Computed values

PET-MAD-S 1.6+D3(BJ) (machine-learned potential) gives chlorine replacing sulfur (site 2 of 2) in TiSn4S2Se8 (P3m1) (1 in every 6 substituted) a substitution energy of -0.50 eV. HSE predicts that Zn substituting for Mg in LiNbO3-type MgTiO3 (R3c) (1 in 8) has a substitution energy of 2.85 eV. r²SCAN gives Cr substituting for V in SrV2O5 (Pmmn) (1 in 8) a substitution energy of 1.96 eV. GGA-PBEsol predicts that aluminum replacing germanium (site 1 of 3) in Sc2Pt3IrGe4 (C222) (1 in every 12 substituted) has a substitution energy of -0.87 eV. r²SCAN predicts that copper replacing iridium (site 1 of 4) in Sc2HfIr9 (P4/mmm) (1 in every 18 substituted) has a substitution energy of 0.66 eV. HSE predicts that Hg substituting for Ga in TlSe-type InGaSe2 (I4/mcm) (1 in 8) (remark: doubtful: it includes the strain energy of another functional's geometry) has a substitution energy of 1.92 eV. r²SCAN predicts that indium replacing cadmium in Cd2GeAs4 (Pnma) (1 in every 8 substituted) (remark: doubtful) has a substitution energy of 0.49 eV. r²SCAN gives silver replacing cadmium in CdHg3STe3 (Amm2) (1 in every 4 substituted) a substitution energy of 1.25 eV. r2SCAN+SOC predicts that Ta substituting for Zr (site 3 of 3) in HfZr5In6 (Immm) (1 in 15) (remark: doubtful: it includes the strain energy of another functional's geometry) has a substitution energy of 1.22 eV. SevenNet-l3i5 (machine-learned potential) gives zinc replacing mercury (next to 2 Se and 2 Te) in Hg3SeTe2 (Imm2) (1 in every 15 substituted) a substitution energy of -0.61 eV. HSE predicts that lead replacing silicon (site 2 of 3) in La2Pt3SnSi4 (C222) (1 in every 12 substituted) (remark: doubtful: it includes the strain energy of another functional's geometry) has a substitution energy of 2.16 eV. r²SCAN gives S substituting for O (next to 2 Ca, 1 La and 1 Nb) in Ca2LaNbO6 (R3) (1 in 18) a substitution energy of 2.93 eV. GGA-PBEsol gives Ga substituting for Be (site 1 of 2) in MgBe2Te3 (Cc) (1 in 12) (remark: doubtful) a substitution energy of 1.18 eV. AM05 predicts that cadmium replacing gallium in InGaS2 (I4/mcm) (1 in every 8 substituted) (remark: doubtful: it includes the strain energy of another functional's geometry) has a substitution energy of 0.99 eV. HSE predicts that calcium replacing strontium in Sr2IrAuC (P4/mmm) (1 in every 12 substituted) has a substitution energy of -0.07 eV. HSE predicts that As substituting for Si (6-fold site) in Zr10Si7 (P-31m) (1 in 21) has a substitution energy of -1.45 eV. MS0 predicts that iridium replacing tin (6-fold site) in Sn3O4 (P2_1/c) (1 in every 12 substituted) (remark: doubtful: it includes the strain energy of another functional's geometry) has a substitution energy of 3.98 eV. GGA-PBEsol predicts that sodium replacing calcium in Ca2CuO3 (Immm) (1 in every 10 substituted) has a substitution energy of 3.01 eV. MACE-MPA-0 (machine-learned potential) predicts that copper replacing rhodium (next to 12 Rh) in YRh7 (Fm-3m) (1 in every 28 substituted) has a substitution energy of 0.65 eV. GGA-PBEsol predicts that aluminum replacing silicon in La3Pd2Si2N3 (I4/mmm) (1 in every 10 substituted) has a substitution energy of 0.42 eV. GGA-PBEsol predicts that palladium replacing phosphorus in Ag3PSe4 (Pmn2_1) (1 in every 4 substituted) has a substitution energy of 1.02 eV. GGA-PBEsol predicts that fluorine replacing oxygen in pyrite IrO2 (1 in every 16 substituted) has a substitution energy of 0.40 eV. PET-MAD-S 1.6 (machine-learned potential) gives Ga substituting for In (site 1 of 2) in In4BSb5 (Cm) (1 in 12) a substitution energy of -0.02 eV. r²SCAN predicts that phosphorus replacing selenium (site 3 of 4) in MgCd5Se4Te2 (P3m1) (1 in every 12 substituted) has a substitution energy of 2.16 eV. HSE gives indium replacing magnesium (site 1 of 3) in SrMg6Ga2 (P4/mmm) (1 in every 24 substituted) (remark: doubtful: it includes the strain energy of another functional's geometry) a substitution energy of -0.50 eV. HSE predicts that platinum replacing cobalt (next to 6 Fe and 2 Mn) in MnFe5Co6 (C2/m) (1 in every 12 substituted) (remark: doubtful: it includes the strain energy of another functional's geometry) has a substitution energy of -0.69 eV. GGA-PBEsol predicts that nickel replacing copper in Y2Rh3Cu (R-3m) (1 in every 4 substituted) has a substitution energy of -0.28 eV. SevenNet-0+D3(BJ) (machine-learned potential) predicts that As substituting for S in 2H-SnS2 (P-3m1) (1 in 18) has a substitution energy of 1.11 eV. AM05 gives arsenic replacing aluminum in YAP (YAlO3) (1 in every 8 substituted) (remark: doubtful: it includes the strain energy of another functional's geometry) a substitution energy of 6.80 eV. GGA-PBEsol predicts that Li substituting for Pt in L11 PtCu (R-3m) (1 in 16) has a substitution energy of -0.05 eV. GGA-PBEsol predicts that indium replacing titanium in pseudobrookite MgTi2O5 (1 in every 12 substituted) has a substitution energy of 7.32 eV. r²SCAN predicts that Pt substituting for Au in HfAu2Al (Fm-3m) (1 in 16) (remark: doubtful) has a substitution energy of -1.32 eV.